DFT results

We ran r2SCAN meta-GGA on HfF$_{4}$ (space group No. 14) and found that its r2SCAN gap without the coupling is 7.12 eV.
When BaMgPt$_{2}$Ga$_{2}$ (space group No. 164) is calculated with r2SCAN meta-GGA, the calculated band gap is 0.00 eV.
When VCoGa$_{5}$ (space group No. 123) is calculated with r2SCAN + spin-orbit coupling, the magnetic anisotropy constant is -0.088 MJ/m³ and the magnetic anisotropy energy is -0.057 meV per magnetic atom.
We ran r2SCAN+rVV10 on CrTa$_{4}$Se$_{4}$ (space group No. 55) and found that its states at the Fermi level per eV per atom of its element (Cr 3d) is 0.18, its states at the Fermi level per eV per atom of its element (Ta 5d) is 0.26 and its states at the Fermi level per eV per atom of its element (Se 4p) is 0.055.
When Ra$_{5}$SiI$_{5}$ (space group No. 12) is calculated with r2SCAN+rVV10, the energy of formation is -1.47 eV/atom.
When Sc$_{2}$Mg$_{2}$Ag$_{3}$Zn (space group No. 115) is calculated with r2SCAN meta-GGA, the permittivity at 633 nm (ε1) is -5.3 and the permittivity at 633 nm (ε2) is 8.9.
When monoclinic MnLi3H7 (space group Cm) is calculated with HSE06 hybrid DFT, the sizes of the largest moments within atomic spheres (Mn) is 0.87 μB.
We ran r2SCAN meta-GGA on beta-Mn-type Mo$_{3}$Al$_{2}$C and found that its electrons per atom (filled shells, Mo 4d) is 5.2, its band centre from the Fermi level (filled shells, Mo 4d) is -3.14 eV, its electrons per atom (filled shells, Al 3p) is 2.2, its band centre from the Fermi level (filled shells, Al 3p) is -4.03 eV, its electrons per atom (filled shells, C 2p) is 3.2 and its band centre from the Fermi level (filled shells, C 2p) is -4.95 eV.
We ran r2SCAN meta-GGA on Ce$_{2}$YbPdPt$_{2}$Sn$_{3}$ (space group No. 38) and found that its electrons per atom (filled shells, Sn 5s) is 1.3, its band centre from the Fermi level (filled shells, Sn 5s) is -7.66 eV, its electrons per atom (filled shells, Sn 5p) is 2.7 and its band centre from the Fermi level (filled shells, Sn 5p) is -2.86 eV.
When BaNiRhP$_{2}$ (space group No. 119) is calculated with r2SCAN meta-GGA, the states at the Fermi level per eV per atom of its element (Ba 5d) is 0.54, the states at the Fermi level per eV per atom of its element (Ni 3d) is 0.94, the states at the Fermi level per eV per atom of its element (Rh 4d) is 0.94 and the states at the Fermi level per eV per atom of its element (P 3p) is 0.53.
When Rh3B2 (space group Fdd2) is calculated with r2SCAN meta-GGA, the mean Bader basin volume (Rh) is 14.8 Å³ and the mean Bader basin volume (B) is 6.7 Å³.
When TiRhAl (space group No. 194) is calculated with r2SCAN meta-GGA, the mean Bader charge (Ti) is 1.20 e, the mean Bader charge (Rh) is -2.63 e and the mean Bader charge (Al) is 1.43 e.